{"compound": "Cu3POSe3", "space_group": "Cm, monoclinic", "method": "DFT (r2SCAN)", "K_0 [GPa]": 52}
{"compound": "C16H12Br2CuN8", "space_group": "P-1, triclinic", "method": "hybrid DFT (HSE06)", "largest magnitude of the magnetisation integrated over one Cu-centred atomic sphere [μ_B]": 0.63}
{"compound": "RbOCN", "space_group": "Ima2, orthorhombic", "method": "DFT (r2SCAN)", "E_hull [meV per atom]": 29, "cohesive energy (E_coh) [eV atom⁻¹]": 5.08, "volumetric mass density [g/cc]": 2.91}
{"compound": "calcium magnesium manganese selenide (Ca2MgMnSe4)", "space_group": "P2/m, monoclinic", "method": "DFT (r2SCAN)", "electron m* (∥ b) [m_e]": 0.42, "electron effective mass at 14° from [101] [m_e]": 1.0, "electron effective mass at 14° from [10−1] [m_e]": 2.6}